compound  system  theory  remark  result
bare TiN(100)  Mo(CO)6 adsorbed on a full inhibitor layer of (dimethylamino)dimethyl(octyl)silane (bound by SiMe2(nOct)(NMe2) → SiC12H28N* + ½ H2; 1.1 per nm²), 1.78 nm² cell, gas at 10 Pa  transition-state theory on rev-vdW-DF2//r²SCAN+rVV10  not checked against measurements; with estimated vibrations  log10 of the equilibrium fractional coverage of the molecular (non-dissociated) precursor state at 250 °C, ignoring its reactions -7.8
a-HfO$_{2}$ with 6.7 F/nm²  MoCl5 adsorbed on a full inhibitor layer of (dimethylamino)trimethylsilane (bound by SiMe3(NMe2) + F* → C2H6N* + SiC3H9F; 2.5 per nm²), A = 1.19 nm², P = 10 Pa  transition-state theory on optB88-vdW//r²SCAN+rVV10  not checked against measurements; one patch of a glass that a learned potential made; the slab has a lower form; with estimated vibrations  log10 of the equilibrium fractional coverage of the molecular (non-dissociated) precursor state at 400 °C, ignoring its reactions -5.5
bare Cu(111)  Si2Cl6 adsorbed on a full inhibitor layer of aniline (bound by aniline → C6H6N* + ½ H2; 5.4 per nm²), 1.48 nm² cell, gas at 10 Pa  transition-state theory on rev-vdW-DF2//r²SCAN+rVV10  not checked against measurements; with estimated vibrations  log10 of the equilibrium fractional coverage of the molecular (non-dissociated) precursor state at 400 °C, ignoring its reactions -11.4
W(110) (clean surface)  MoCl5 adsorbed on a full inhibitor layer of butylsilane (bound by SiH3(nBu) → SiC4H11* + ½ H2; 4.7 per nm²), less one molecule per cell,, A = 1.48 nm², P = 10 Pa  transition-state theory on r²SCAN+rVV10  not checked against measurements; the adsorbed precursor is ionized, so this holds only at about one per cell; the reference layer relaxed to a lower form; with estimated vibrations  log10 of the equilibrium fractional coverage of the molecular (non-dissociated) precursor state at 400 °C, ignoring its reactions 0.0